Calculated properties

(11-20)-oriented Pt2NiCuAl6 surface [#156], 6.2 Å thick film by DFT-r2SCAN → electronic DOS in a window of about ±0.2 eV centered on the Fermi energy 0.377 states/eV per atom
Sr2ZnSi2O7 [#113] by DFT-HSE06 → theoretical largest gap near EF 5.798 eV, theoretical highest occupied to lowest unoccupied eigenvalue gap 5.798 eV
PbHfO3 [#46], neutral vacant O site (2-fold site), 30-atom cell, chemical potentials of the pure elements by mBEEF (remark: doubtful: it includes the strain energy of another functional's geometry) → E_form 5.3 eV
(110)-oriented TiIr8 surface [#139], 5.7 Å thick film by DFT-PBEsol → electronic DOS in a window of about ±0.2 eV centered on the Fermi energy 1.244 states/eV per atom
(100)-oriented MnAu2Sn6 surface [#71], 9.0 Å thick film by DFT-HSE06 → electron work function 4.3 eV
HfTaVC2 [#160], neutral vacant Hf site, 35 atoms per supercell by rMS-RPBEl → electronic DOS in a window of about ±0.4 eV centered on the Fermi energy 0.477 states/eV per atom
(0001)-oriented Fe6Ga surface [#166], 5.7 Å thick film by DFT-r2SCAN → ⟨dNN⟩ 2.431 Å, slab thickness between the outermost nuclei 4.917 Å, shortest interatomic distance 2.410 Å
CoCuAl [P21/m], (100) surface, 15.4 Å film by r2SCAN+rVV10 → electronic DOS in a window of about ±0.2 eV centered on the Fermi energy 0.453 states/eV per atom, spin polarisation near the Fermi level -32.64 %, largest atomic spin magnetic moment 1.794 Bohr magnetons
Pu4BiSb3 [#221] by BEEF-vdW → average volume per atom 32 Å³/atom
SrMgBiI [#166] by rVV10 → softest optical mode frequency at q = 0 (negative if unstable) 29.28 cm⁻¹
RuCu5 [C2/m], (100) surface, 11.5 Å film by DFT-r2SCAN → electronic DOS in a window of about ±0.2 eV centered on the Fermi energy 0.506 states/eV per atom
Sc2IrInO8 [#65], neutral In antisite on the Sc site, 24 atoms per supercell by DFT-r2SCAN → electronic DOS in a window of about ±0.4 eV centered on the Fermi energy 0.419 states/eV per atom